When O interstitial near the amorphous Al₂O₃/amorphous In₃GaZn₂O₈ interface (in a-In₃GaZn₂O₈, 2.8 Å from interface 1, bonded to 1 In, 1 O and 1 Zn for q = +2, to 1 Al, 2 In and 1 Zn for q = -2) is calculated with HISS (remark: one site in one model; the glass itself may hold the carrier; not converged with the cell's size; the same calculation in HSE06 missed its lab check), the thermodynamic transition level ε(+2/+1) relative to the valence band maximum of amorphous In₃GaZn₂O₈ is 0.31 eV.